[DFT-r2SCAN] silver orthothiophosphate (space group I-42m): density = 4.62 g/cm³, energy above competing phases = 14 meV/atom, cohesive energy = 3.23 eV/atom